## R-3 Y6WO12(10-11) on P21/m HfSe3(001)
r2SCAN+rVV10 with HSE06 band edges results
valence offset (film less substrate): -1.21 eV
conduction offset (film less substrate): 2.38 eV

## Fm-3m AgBr(100) on I4/mcm Ba3TiS5(001)
r2SCAN+rVV10 with HSE06 band edges results
valence offset (film less substrate): -0.369 eV
conduction offset (film less substrate): -0.629 eV

## film of cubic LiAlGe (110) on SiC (110) [F-43m]
r2SCAN+rVV10 with HSE06 band edges results
valence offset (film less substrate): 1.98 eV
conduction offset (film less substrate): 0.0819 eV

## film of rhombohedral NaInS2 (10-14) on hexagonal WS2 (0001)
r2SCAN+rVV10 with HSE06 band edges results
valence offset (film less substrate): -0.524 eV
conduction offset (film less substrate): 0.777 eV